{"formula": "a-InGaZnO (In:Ga:Zn = 2:1:2)", "case": "In atom (bonded to 6 O; 3.91 Å from the defect) at an O vacancy holding one H (charge +1; as H on metal; the missing O was bonded to 3 In and 1 Ga; nearest metals Ga at 1.8 Å, In at 2.4 Å, In at 2.5 Å, In at 2.5 Å and Ga at 3.6 Å)", "xc": "r2SCAN", "remark": "not checked against measurements; a learned potential made the glass; without the cell's charged background, about 0.2 eV higher per unit of positive charge; with the core hole its sign may differ", "initial-state ΔBE(In 1s) vs. the In mean in the defect-free film [eV]": -0.53, "initial-state contribution to the In 1s binding energy shift, referenced to the same atom with no defect present [eV]": 0.02}
{"formula": "perovskite SrHfO3 supercell of 8 formula units with 2 Hf replaced by Al and 1 O removed", "case": "lowest arrangement found, stress-free, space group Amm2, pseudocubic axes a ≤ b ≤ c", "xc": "LDA", "remark": "not checked against measurements", "unit-cell dimension a [angstrom]": 3.963, "lattice parameter b [angstrom]": 3.963, "c [angstrom]": 3.990, "volume per formula unit [Å^3]": 62.66, "mean octahedron–anion–octahedron bond angle [deg]": 159.0, "largest absolute difference between a cell angle and 90° [deg]": 0.1}
{"formula": "hydrogen interstitial in low-density a-InGaZnO4 with a density of 5.24 g cm⁻³", "case": "Fermi level at the conduction band edge, relative to ½H2", "xc": "r2SCAN", "remark": "a learned potential made the glass; the activation energy is too high, to judge by measurements", "standard deviation over samples of the lowest formation energy plus long-range migration barrier, charge +1 [eV]": 0.17}
{"formula": "pristine ruthenium (0001) substrate", "case": "surface Ru atom (bonded to 9 Ru, and to Cl and Mo of the adsorbate; 0.1 Å above the adsorbate-free surface's top heavy atom) beside the adsorbed product of the step MoOCl4 → MoOCl3* + Cl*, adsorption density 0.99 nm⁻²", "xc": "RPBE ΔSCF on r2SCAN+rVV10 geometries", "remark": "its lab check passed, but had no case like this; the product may have lower forms", "Ru 3d5/2 core-level binding energy relative to EF (calibrated against one experimental peak) [eV]": 279.79, "Ru 3d5/2 BE shift from the substrate signal [eV]": -0.20}
{"formula": "step in which adsorbed Ir(CH2CHCH2)3 and adsorbed O react to give adsorbed Ir(CH2CHCH2)2 and adsorbed CH2CH(CH2)O on Ir(111)", "xc": "optB88-vdW//rev-vdW-DF2", "remark": "this method puts whole depositions too far uphill", "reaction energy with each species adsorbed separately [eV]": -2.67}
{"formula": "gaseous Ge(OH)(OiPr)", "case": "name: hydroxo(isopropoxo)germanium", "xc": "ωB97M-V without VV10//ωB97X-D3(BJ)", "permanent dipole moment (PDM) [D]": 2.11}
{"formula": "bare Si(100), with buckled dimers (p(2×2))", "case": "C atom (bonded to 3 H and N; one of 8 alike) of intact adsorbed Ti(NMe2)4, coverage 0.85 per nm²", "xc": "r2SCAN+rVV10", "remark": "partly dissociated, with a bond stretched by over 18%", "distance from C to its nearest bonded H neighbour [angstrom]": 1.09, "C-H bond length (max) [angstrom]": 1.10, "carbon–nitrogen bond length [angstrom]": 1.48, "height above the topmost non-hydrogen atom of the adsorbate-free surface [angstrom]": 1.5}
{"formula": "amorphous SiO2 with 4.1×10¹⁴ OH/cm²", "case": "reaction O-H* + SiH4 → O-SiH3* + H2, 1.45 nm² periodic slab model", "xc": "rev-vdW-DF2//r2SCAN+rVV10", "remark": "not checked against measurements; one patch of a glass that a learned potential made; the slab has a lower form", "reaction energy from the separated reactants to the adsorbed products [eV]": -0.87, "reaction energy to the fully separated products, referenced to the separated reactants [eV]": -0.84, "by-product desorption energy [eV]": 0.03}